First-principles data

Cd15Be8AuO24 [P1], (13-1) surface by r2SCAN meta-GGA -> surface energy 0.9 J/m2